{"formula": "ordered In₀.₅Ga₀.₅Te", "case": "freestanding sheet", "xc": "PBE+D3(BJ)", "enthalpy of formation [eV atom⁻¹]": -0.20}